Within r2SCAN meta-GGA, MnP-type NiSi with Ag substituted on Ni sites at the (110) twin boundary (Γ = 1/0.68 atoms/nm²) (remark: not checked against measurements) is found to have a solute segregation energy to the energetically preferred site from a substitutional site in bulk NiSi (negative if bound) of -0.40 eV.